Simulation summary

When an In atom (with a share of the trapped electrons; neighbours O at 2.19, 2.25, 2.26 and 2.29 Å; nearest metal In at 2.95 Å; 4.56 Å from the defect) at an O vacancy holding one H (charge -1; as H on metal; the missing O was bonded to 3 In; nearest metals In at 1.8 Å, In at 2.1 Å, In at 2.4 Å, In at 3.4 Å and In at 3.6 Å) in amorphous In-Zn oxide (In:Zn = 5:1) is calculated with r2SCAN ΔSCF (remark: not checked against measurements; a learned potential made the glass; it may ionize in a larger cell; metals trap two of the electrons, and in HSE06 such forms are almost never as stable as charge +1; without the cell's charged background, about 0.2 eV higher per unit of positive charge), the core-level In 3d binding-energy shift (relative to its element's mean in the defect-free film) is -0.49 eV.
We ran LAK ΔSCF on r2SCAN geometries on a metal with a share of the trapped electrons at an O vacancy (charge 0) in amorphous In-Ga-Zn-O (In:Ga:Zn = 3:2:1) (remark: not checked against measurements; a learned potential made the glass; some sites may ionize in a larger cell; some sites aren't minima in HSE06; some sites include a lasting rearrangement of the glass) and found that its core-level In 3d binding-energy shift (relative to its element's mean in the defect-free film, mean over the 9 sites where it's bonded to 5 O) is -0.39 eV.
We ran r2SCAN ΔSCF on an In atom (with a share of the trapped electrons; neighbours O at 2.07, 2.14, 2.15 and 2.61 Å; nearest metal Ga at 2.65 Å; 1.69 Å from the defect) at an O vacancy with one H 3.2 Å away (charge -1; as H on metal; the missing O was bonded to 1 In and 2 Ga; the metals nearest to the vacant site are In at 1.7 Å, Ga at 1.7 Å, Ga at 2.2 Å, Ga at 2.6 Å and Ga at 3.5 Å) in amorphous In-Ga mixed oxide with a molar In-to-Ga ratio of 1:1 (remark: not checked against measurements; a learned potential made the glass; metals trap two of the electrons, and in HSE06 such forms are almost never as stable as charge +1; includes a lasting rearrangement of the glass; without the cell's charged background, about 0.2 eV higher per unit of positive charge) and found that its core-level In 3d binding-energy shift (relative to its element's mean in the defect-free film) is -0.31 eV.
When an In atom (neighbours O at 2.06, 2.09, 2.11, 2.20, 2.35 and 2.35 Å; nearest metal In at 2.99 Å; 2.77 Å from the defect) at interstitial H (charge +1; as a hydroxyl; nearest metals Zn at 2.4 Å, In at 2.8 Å, In at 2.8 Å, In at 2.9 Å and In at 3.2 Å) in amorphous In-Zn oxide (In:Zn = 2:1) is calculated with LAK ΔSCF on r2SCAN geometries (remark: not checked against measurements; a learned potential made the glass; without the cell's charged background, about 0.2 eV higher per unit of positive charge), the core-level In 3d binding-energy shift (relative to its element's mean in the defect-free film) is 0.12 eV.
We ran r2SCAN ΔSCF on an In atom (neighbours O at 2.15, 2.17, 2.19, 2.40 and 2.59 Å; H at 1.71 Å; nearest metal Zn at 3.00 Å; 1.71 Å from the defect) at an O vacancy holding one H (charge -1; as H on metal; the missing O was bonded to 1 In and 2 Ga; nearest metals Ga at 1.7 Å, Ga at 1.8 Å, In at 2.4 Å, Zn at 2.8 Å and Zn at 3.2 Å) in amorphous InGaZnO4 (remark: not checked against measurements; a learned potential made the glass; metals trap two of the electrons, and in HSE06 such forms are almost never as stable as charge +1; without the cell's charged background, about 0.2 eV higher per unit of positive charge) and found that its core-level In 3d binding-energy shift (relative to its element's mean in the defect-free film) is -0.23 eV.
We ran r2SCAN ΔSCF on C(P)–V(P) in InP (charge 0, atom: In with 1 C at 2.18 Å and 2 P at 2.55 to 2.56 Å, 2.2 Å from the defect) (remark: such values missed their lab check, which had only other elements; one k-point can split like atoms by about 0.3 eV) and found that its core-level In 3d binding-energy shift (relative to the perfect crystal) is 0.25 eV, its initial-state part of the In 3d shift (relative to the perfect crystal) is 0.26 eV and its final-state (screening) part of the In 3d shift (relative to the perfect crystal) is -0.01 eV.
When a random atom in amorphous In-Ga mixed oxide with a molar In-to-Ga ratio of 3:1 (defect-free) is calculated with HSE06 ΔSCF on r2SCAN geometries (remark: not checked against measurements; a learned potential made the glass), the core-level In 3d binding-energy shift (relative to its element's mean in the defect-free film, mean over 16 sites) is 0.02 eV, the core-level In 3d binding-energy shift (relative to its element's mean in the defect-free film, lowest of 16 sites) is -0.33 eV, the core-level In 3d binding-energy shift (relative to its element's mean in the defect-free film, highest of 16 sites) is 0.37 eV, the scatter (1σ) of the core-level In 3d binding-energy shift (over 16 sites) is 0.23 eV, the core-level In 3d binding-energy shift (relative to its element's mean in the defect-free film, mean over the 10 sites where it's bonded to 5 O) is 0.09 eV and the core-level In 3d binding-energy shift (relative to its element's mean in the defect-free film, mean over the 6 sites where it's bonded to 6 O) is -0.10 eV.
We ran HSE06 ΔSCF on r2SCAN geometries on the metal atom (of those within 4 Å) whose 1s level changes most at interstitial H (charge +1) in amorphous In-Ga-Zn-O (In:Ga:Zn = 4:2:3) (remark: not checked against measurements; a learned potential made the glass; without the cell's charged background, about 0.2 eV higher per unit of positive charge; some sites aren't minima in HSE06; some sites include a lasting rearrangement of the glass) and found that its core-level In 3d binding-energy shift (relative to its element's mean in the defect-free film, mean over 10 sites where that is In) is 0.17 eV, its core-level In 3d binding-energy shift (relative to its element's mean in the defect-free film, lowest of 10 sites where that is In) is -0.43 eV, its core-level In 3d binding-energy shift (relative to its element's mean in the defect-free film, highest of 10 sites where that is In) is 0.42 eV and its core-level In 3d binding-energy shift (relative to its element's mean in the defect-free film, mean over the 6 sites where it's bonded to 5 O) is 0.19 eV.